First-principles data

## In-Ga-Zn oxide (amorphous, 4:1:1 metal atomic ratio), O atom (neighbours Ga at 1.94 Å (which has 6 O), In at 2.16 Å (6 O), In at 2.26 Å (6 O), In at 2.55 Å (6 O)), non-defective cell, melt-quench realization 4, spectrum broadened by 1 eV, photon energies calibrated using the experimental ZnO peak
r2SCAN with half a core hole results
remark: such values missed their lab check; a learned potential made the glass
onset of the O K-edge absorption (where the cross-section reaches 0.25 Mb): 531.22 eV
centroid of the O K-edge absorption (over 528 to 548 eV): 538.43 eV
peak energy of the O K-edge absorption (1st of 2 peaks): 534.2 eV
peak energy of the O K-edge absorption (2nd of 2 peaks): 539.3 eV

## WCl3 adsorbed on Si-terminated tetragonal WSi2(112)
detailed balance with unit sticking on rev-vdW-DF2 results
remark: this method missed its lab check on binding energies
log10 of the desorption rate constant in s⁻¹ (200 °C): -37.6
log10 of the desorption rate constant in s⁻¹ (300 °C): -27.9
log10 of the desorption rate constant in s⁻¹ (400 °C): -21.2

## anatase TiO2 with 1 La for Ti and 1 Ta for Ti in 8 formula units, lowest arrangement found, stress-free, space group P1
LDA results
remark: not checked against measurements
theoretical band gap: 2.2 eV

## gaseous [VF4]2
ωB97M-V//PBE0-D3(BJ) results
remark: a ground state's spin is unsure
energy of the broken-symmetry singlet relative to the triplet: 0.1 kJ/mol

## Ge(SiH3)F2–SiH3 in aqueous solution, reactant, before attack at the bond written as a dash
ωB97M-V/SMD//B3LYP-D4 results
Ge-Si Wiberg bond order (bond to the leaving group): 0.93
intrinsic atomic orbital charge on the central Ge: 0.97 e
intrinsic atomic orbital charge on the leaving Si: 0.45 e
HOMO energy: -9.785 eV
LUMO energy (may be a diffuse state): 0.693 eV

## solid Ga(C2H6Se)Cl3 (C2H6Se has SMILES C[Se]C), molecular crystal, space group Pbcm, 4 formula units per primitive cell
r2SCAN+rVV10//rev-vdW-DF2 results
remark: the same calculation in rev-vdW-DF2 missed its lab check on differences between like compounds; melting and decomposition are ignored
log10 of the vapor pressure in Pa (25 °C): -1.7
log10 of the vapor pressure in Pa (50 °C): -0.4
log10 of the vapor pressure in Pa (100 °C): 1.8
log10 of the vapor pressure in Pa (150 °C): 3.4
sublimation temperature at a vapor pressure of 1 Torr: 383 K

## hydrogen-passivated silicon (110) surface outside the reaction site, reaction SiCl4(g) → SiCl3* + Cl* (dissociative adsorption) at two bonded surface atoms (bare Si and bare Si), cell cross-section 1.25 nm² parallel to the surface
RPBE//r2SCAN+rVV10 results
remark: not checked against measurements
adsorption energy before reaction (negative if bound): 0.21 eV
reaction energy (from the separated reactants to the product): -1.09 eV

## In-Ga-Zn oxide (amorphous, 5:1:3 metal atomic ratio), O atom (bonded to 3 In and 1 Zn at 1.97 to 2.52 Å), non-defective cell, melt-quench realization 1
r2SCAN with semicore states results
remark: such values missed their lab check; a learned potential made the glass
quadrupole coupling C_Q of ¹⁷O: 3.96 MHz